Within HSE, the lutetium–copper complex (Lu$_{\mathrm{Hf}}$–Cu$_{\mathrm{i}}$) in monoclinic HfO$_2$ (charge -1, spin 1/2, about C1 symmetry, nucleus: Cu with 4 O at 1.96 to 2.34 Å, 3 Hf at 2.59 to 2.74 Å and 1 Lu at 2.64 Å, part of the defect and with the most spin) (remark: transition-metal guests' couplings missed their lab check; this charge is never the stable one) is found to have a ⁶³Cu HFC principal component of least magnitude of 1866 MHz, a ⁶³Cu principal hyperfine coupling constant (intermediate in magnitude) of 1918 MHz, a principal value of A(⁶³Cu) with the largest magnitude of 2022 MHz and a core-polarization contribution to the isotropic hyperfine coupling constant of ⁶³Cu of 6.83 MHz.